Computed values

1. β-Si3N4(0001) with 6.0 OH and 6.0 NH per nm², carrying the product of Ru(dmbd)(CO)3 → Ru(dmbd)(CO)2* + CO, H2 adsorbed, 1.50 nm² cell: r2SCAN+rVV10 (remark: not checked against measurements; the slab has a lower form) E<sub>ads</sub> of the molecule (negative = bound) -0.08 eV